First-principles data

tetragonal AlZn2Ti3 (P4/mmm)
functional: DFT-r2SCAN
density: 5.400 g/cm^3
mean NN distance: 2.777 Å
lattice parameter along the a axis: 2.815 Å
c lattice constant: 11.69 Å
avg. NN distance at the Al site (12 neighbors): 2.814 Å

CaMgSbH (P4/nmm)
functional: DFT-HSE06
density: 3.692 g/cm^3
mean NN distance: 2.625 Å
lattice parameter along the a axis: 4.374 Å
c lattice constant: 8.799 Å
avg. NN distance at the Sb site (4 neighbors): 2.845 Å

orthorhombic AlKS3 (Cmc2_1)
functional: DFT-PBEsol
density: 2.347 g/cm^3
mean NN distance: 2.440 Å
lattice parameter along the a axis: 7.721 Å
b: 9.438 Å
c lattice constant: 6.301 Å
avg. NN distance at the Al site (2 neighbors): 2.301 Å

tetragonal ZnPtAgTa (I-4m2)
functional: DFT-r2SCAN
density: 14.35 g/cm^3
mean NN distance: 2.752 Å
lattice parameter along the a axis: 4.305 Å
c lattice constant: 6.862 Å
avg. NN distance at the Ag site (12 neighbors): 2.849 Å

tetragonal ZnRh2TiLa (I-4m2)
functional: DFT-r2SCAN
density: 8.028 g/cm^3
mean NN distance: 2.671 Å
lattice parameter along the a axis: 4.049 Å
c lattice constant: 11.56 Å
avg. NN distance at the Rh site (5 neighbors): 2.575 Å

KAgAsCl6 (C2)
functional: DFT-r2SCAN
density: 2.739 g/cm^3
mean NN distance: 2.480 Å
lattice parameter along the a axis: 7.056 Å
b: 11.37 Å
c lattice constant: 6.593 Å
β (conventional cell): 95.04 deg

orthorhombic HgCd2STe2 (Imm2)
functional: DFT-r2SCAN
density: 6.190 g/cm^3
mean NN distance: 2.711 Å
lattice parameter along the a axis: 4.506 Å
b: 4.508 Å
c lattice constant: 18.82 Å
avg. NN distance at the Hg site (4 neighbors): 2.724 Å

CaAg4Au (R3m)
functional: DFT-r2SCAN
density: 9.324 g/cm^3
mean NN distance: 2.906 Å
lattice parameter along the a axis: 5.515 Å
c lattice constant: 13.56 Å
mean separation ⟨d⟩ between gold and its 6 closest neighbors: 2.764 Å
mean separation ⟨d⟩ between silver and its 6 closest neighbors: 2.876 Å

Cd2YBiO6 (R3)
functional: DFT-r2SCAN
density: 7.388 g/cm^3
mean NN distance: 2.146 Å
lattice parameter along the a axis: 5.688 Å
c lattice constant: 14.89 Å
avg. NN distance at the Cd site (6 neighbors): 2.363 Å

Au9CdIn2 (P-3m1)
functional: DFT-r2SCAN
density: 16.02 g/cm^3
mean NN distance: 2.940 Å
lattice parameter along the a axis: 5.934 Å
c lattice constant: 7.190 Å
avg. NN distance at the Au site (12 neighbors): 2.956 Å

rhombohedral SnZrMoSe6 (R3)
functional: r²SCAN+rVV10
density: 5.824 g/cm^3
mean NN distance: 2.582 Å
lattice parameter along the a axis: 6.572 Å
c lattice constant: 17.83 Å
avg. NN distance at the Mo site (6 neighbors): 2.561 Å

RbMgBi (P4/nmm)
functional: DFT-r2SCAN
density: 4.911 g/cm^3
mean NN distance: 3.259 Å
lattice parameter along the a axis: 4.975 Å
c lattice constant: 8.710 Å
avg. NN distance at the Bi site (4 neighbors): 3.001 Å

cubic LaBa3 (Fm-3m)
functional: DFT-r2SCAN
density: 4.139 g/cm^3
mean NN distance: 4.156 Å
lattice parameter along the a axis: 9.597 Å
avg. NN distance at the La site (8 neighbors): 4.156 Å

tetragonal ordered Mg0.5Hg0.5Te (P-4m2)
functional: DFT-r2SCAN
density: 5.760 g/cm^3
mean NN distance: 2.809 Å
mean separation ⟨d⟩ between mercury and its 4 closest neighbors: 2.850 Å
mean separation ⟨d⟩ between magnesium and its 4 closest neighbors: 2.795 Å

Ca3SrNb2O9 (P-3m1)
functional: DFT-r2SCAN
density: 3.960 g/cm^3
mean NN distance: 2.083 Å
lattice parameter along the a axis: 5.664 Å
c lattice constant: 8.114 Å
mean separation ⟨d⟩ between calcium and its 9 closest neighbors: 2.737 Å

cubic AgIrSc2 (Fm-3m)
functional: DFT-r2SCAN
density: 9.017 g/cm^3
mean NN distance: 2.857 Å
lattice parameter along the a axis: 6.598 Å
avg. NN distance at the Ag site (8 neighbors): 2.857 Å

rhombohedral Cd3Pb2S3Te2 (R3m)
functional: DFT-r2SCAN
density: 5.612 g/cm^3
mean NN distance: 2.727 Å
lattice parameter along the a axis: 4.351 Å
c lattice constant: 59.71 Å
avg. NN distance at the Pb site (4 neighbors): 2.999 Å

Ta2AuMg (P4/mmm)
functional: DFT-r2SCAN
density: 13.45 g/cm^3
mean NN distance: 2.878 Å
lattice parameter along the a axis: 2.878 Å
c lattice constant: 8.697 Å
avg. NN distance at the Mg site (12 neighbors): 2.983 Å

tetragonal Lu2Ba3Se6 (I4/mmm)
functional: DFT-r2SCAN
density: 5.639 g/cm^3
mean NN distance: 2.814 Å
lattice parameter along the a axis: 5.290 Å
c lattice constant: 26.00 Å
mean first-shell distance at the Se site: 2.683 Å

monoclinic LaBaH5 (C2/c)
functional: DFT-HSE06
density: 4.120 g/cm^3
mean NN distance: 2.429 Å
lattice parameter along the a axis: 4.407 Å
b: 16.72 Å
c lattice constant: 6.156 Å
β (conventional cell): 91.91 deg

tetragonal Zn2NiSi (I-4m2)
functional: DFT-PBEsol
density: 7.250 g/cm^3
mean NN distance: 2.601 Å
lattice parameter along the a axis: 3.678 Å
c lattice constant: 7.365 Å
avg. NN distance at the Zn site (12 neighbors): 2.602 Å

monoclinic ordered Rb0.5Li0.5O3 (C2/m)
functional: DFT-r2SCAN
density: 2.795 g/cm^3
mean NN distance: 1.583 Å
lattice parameter along the a axis: 6.214 Å
b: 5.501 Å
c lattice constant: 6.567 Å
β (conventional cell): 94.28 deg

cubic V3Hf (Fm-3m)
functional: DFT-r2SCAN
density: 9.002 g/cm^3
mean NN distance: 2.708 Å
lattice parameter along the a axis: 6.253 Å
avg. NN distance at the Hf site (8 neighbors): 2.708 Å

cubic AlPt4Ba (F-43m)
functional: DFT-r2SCAN
density: 13.61 g/cm^3
mean NN distance: 2.872 Å
lattice parameter along the a axis: 7.725 Å
avg. NN distance at the Al site (16 neighbors): 3.236 Å